Computed values

Calculations on O1-NiO$_2$ (started as C2/m) with r2SCAN+rVV10 yield a total energy with respect to the P$\bar{3}$m1 structure of 0.00 meV atom⁻¹.
Calculations on orthorhombic Sn$_3$Se$_2$Te (space group Cmc2$_1$, No. 36) with SCAN (remark: doubtful: it includes the strain energy of another functional's geometry) yield a total energy with respect to the P$\bar{3}$m1 structure of 77.54 meV atom⁻¹.
Calculations on wurtzite MgTe with LDA (remark: doubtful: it includes the strain energy of another functional's geometry) yield a total energy with respect to the P$\bar{3}$m1 structure of -87.42 meV atom⁻¹.
With LDA (VWN), we obtain for cubic AlNiPdHf (space group F$\bar{4}$3m, No. 216) (remark: doubtful: it includes the strain energy of another functional's geometry) a total energy with respect to the P$\bar{3}$m1 structure of 42.01 meV atom⁻¹.
With HSE06, we obtain for cubic ZnAs$_2$ (space group Pa$\bar{3}$, No. 205) (remark: doubtful: it includes the strain energy of another functional's geometry) a total energy with respect to the P$\bar{3}$m1 structure of 35.28 meV atom⁻¹.
Calculations on rhombohedral In$_2$Au$_3$ (space group R$\bar{3}$m, No. 166) with HSE06 (remark: doubtful: it includes the strain energy of another functional's geometry) yield a total energy with respect to the P$\bar{3}$m1 structure of 127.7 meV atom⁻¹.
With WC, we obtain for Zn2InSb2 (space group Fmm2) (remark: doubtful: it includes the strain energy of another functional's geometry) a total energy with respect to the P$\bar{3}$m1 structure of 41.82 meV atom⁻¹.
Calculations on monoclinic Ge$_3$Sn$_4$ (space group C2/m, No. 12) with r2SCAN yield a total energy with respect to the P$\bar{3}$m1 structure of 16.65 meV atom⁻¹.
Calculations on orthorhombic Sr$_3$As$_2$ (space group Immm, No. 71) with HSE06 (remark: doubtful: it includes the strain energy of another functional's geometry) yield a total energy with respect to the P$\bar{3}$m1 structure of 65.92 meV atom⁻¹.
Calculations on rhombohedral Nb$_2$CSe$_2$ (space group R$\bar{3}$m, No. 166) (started as R-3m) with RPA@r2SCAN yield a total energy with respect to the P$\bar{3}$m1 structure of 4.21 meV atom⁻¹.
With BEEF-vdW, we obtain for Ag3In2 (space group Fddd) (remark: doubtful: it includes the strain energy of another functional's geometry) a total energy with respect to the P$\bar{3}$m1 structure of 5.59 meV atom⁻¹.
Calculations on hexagonal GaCoMoC (space group P$\bar{6}$m2, No. 187) with RPA@r2SCAN yield a total energy with respect to the P$\bar{3}$m1 structure of 24.06 meV atom⁻¹.